- gaseous SiF2(OH)2: PBE0-D3(BJ) Si-F internuclear separation (center-ligand) 1.574 Å, Si-O internuclear separation (center-ligand) 1.616 Å, q(Si) of the central atom, IAO 2.00 e, q(Si) of the central atom from Bader analysis 3.31 e
- second transition state in the aqueous cleavage of the Si-F bond of Si(OH)3-F by H3PO4, 3 further explicit waters, etchant at 1 mol/L, associative path; at this point: Si-F breaks and H transfer: B3LYP-D4/C-PCM interatomic distance r(Si-F) for the bond to the departing group 2.161 Å, imaginary frequency magnitude 196 1/cm
- gaseous SiF3(OSiH3)⁺, doublet, cation of: trifluoro(siloxy)silane: ωB97X-D3(BJ) central atom–ligand distance d(Si–F) 1.555 Å, central atom–ligand distance d(Si–O) 1.662 Å, smallest F-Si-F angle (at the central atom) 112 degrees, largest F-Si-F angle (at the central atom) 113 degrees, smallest F-Si-O angle (at the central atom) 106 degrees, largest F-Si-O angle (at the central atom) 107 degrees
- first-order saddle point on the gas-phase potential energy surface for HF + cyclo[NHSiH$_2$NHSiH$_2$] → NH$_2$SiH$_2$NHSiH$_2$F, singlet path; second reactant: a molecular model of a silazane ring of two Si; surface modeled: silicon nitride: ωB97X-D3(BJ) Si···F separation in the nascent bond 2.18 Å, BO_Mayer(Si–F) of the forming bond 0.36